## PtCoSe4 in P2/m, No. 10, freestanding sheet, 3-layer slab
GGA-PBEsol results
density of states within about 0.2 eV of the Fermi level: 0.565 states/eV per atom

## Zn2Pt3V, (110)-oriented film, approximately 8 Å in thickness, {110}-oriented in the parent tetragonal frame, palladium in place of the outermost platinum
HSE results
density of states within about 0.2 eV of the Fermi level: 0.344 states/eV per atom

## ZnCr4V5 in P4/mmm, No. 123, (101) surface, 8.6 Å thick
LDA results
density of states within about 0.2 eV of the Fermi level: 1.160 states/eV per atom

## GaCu2Y3Mg3 in P-62m, No. 189, (10-10) surface, 19.3 Å thick
GGA-PBEsol results
density of states within about 0.2 eV of the Fermi level: 0.724 states/eV per atom

## Pd2SrSb2 in P4/nmm, No. 129, (100) surface, 13.9 Å thick
GGA-PBEsol results
density of states within about 0.2 eV of the Fermi level: 0.466 states/eV per atom

## AgPd2Ca3 in P4/mmm, No. 123, (110) surface, 7.5 Å thick
r²SCAN results
remark: doubtful
density of states within about 0.2 eV of the Fermi level: 0.335 states/eV per atom

## NiAgCu5 in R3m, (11-20) surface, 6.5 Å film
r²SCAN+rVV10 results
density of states within about 0.2 eV of the Fermi level: 0.421 states/eV per atom
spin polarisation near the Fermi level: -23.79 %
largest spin moment on one atom: 0.901 μB

## AuSnSb2 in Cmmm
WC results
density of states within about 0.2 eV of the Fermi level: 0.465 states/eV per atom
mean Fermi velocity: 9.163 10⁵ m/s